free-standing ZrO2 slab (parent phase: polar orthorhombic Pca21, orientation: (100), cation layers: 6), c-axis polarization, 4 H2O added to each side of the slab, in-plane cell area 26 Å² / one-shot HSE06 on r²SCAN+rVV10 orbitals and geometries (remark: the same calculation in r2SCAN+rVV10 missed its lab check) / surface energy σ (mean of both faces, relative to the crystal and free H2O at 0 K) -0.67 J m-2 / binding energy per adsorbed H2O relative to the pristine film (negative for favorable binding) -0.820 eV
slab model of the orthorhombic Pbcn Hf0.5Zr0.5O2 (100) surface (free-standing, 6 cation layers), pristine surface, alternating planes of hafnium and zirconium, indexed using lattice parameters 4.9, 5.7 and 5.2 Å / r²SCAN+rVV10 (remark: not checked against measurements) / surface energy σ (mean of both faces) 2.26 J m-2 / relative energy with the bulk monoclinic (P21/c) phase set to zero 828.5 meV per cation / bulk energy of the parent phase with respect to monoclinic P21/c bulk 131.9 meV per cation / absolute difference in E_vac between the top and bottom surfaces 0.00 eV
free-standing HfO2 slab (parent phase: polar orthorhombic Pca21, orientation: (100), cation layers: 6), 25 Å² surface cell with 2 O chemisorbed on each side in a peroxide configuration, polar along [001] / r²SCAN+rVV10 (remark: not checked against measurements) / surface energy σ (mean of both faces, relative to the crystal and free O2 at 0 K) 2.38 J m-2 / relative energy (references: bulk monoclinic P21/c and free O2, 0 K) 669.0 meV per cation / bulk energy of the parent phase with respect to monoclinic P21/c bulk 44.8 meV per cation / oxygen adsorption energy E_ads per adatom in the peroxo configuration, with respect to the clean film and O2 (exothermic if negative) 0.306 eV / absolute difference in E_vac between the top and bottom surfaces 0.00 eV / ionisation potential shift relative to the clean slab (measured from the bulk valence band maximum, averaged over the two faces) 1.09 eV
10-cation-layer free-standing (11-20) slab of hexagonal wurtzite AlN (P63mc), HCl coverage of 1 per 27 Å² on each side / r²SCAN on r²SCAN+rVV10 geometries (remark: not checked against measurements) / surface energy σ (mean of both faces, relative to the crystal and free HCl at 0 K) 0.84 J m-2 / energy with respect to bulk wurtzite (P63mc) and gas-phase HCl at 0 K 139.5 meV per cation / binding energy per adsorbed HCl relative to the pristine film (negative for favorable binding) -2.842 eV
Cu (110) surface (Fm-3m), without surface reconstruction / RPBE on rescaled PBEsol geometries (remark: not checked against measurements) / surface energy σ 1.30 J m-2 [experimental value: Cu (Fm-3m): mean surface energy 1.78 J/m²]
NiSi (111) surface (Pnma), outer planes as cut: Si/Ni/Si2/Ni at depths of 0.0/0.2/0.4/0.6 Å, axes: 5.2 × 3.4 × 5.6 Å / rev-vdW-DF2 (remark: not checked against measurements) / surface energy σ (at mid-range chemical potentials) 1.77 J m-2 / surface energy σ (Si-poor limit) 1.85 J m-2 / surface energy σ (Si-rich limit) 1.70 J m-2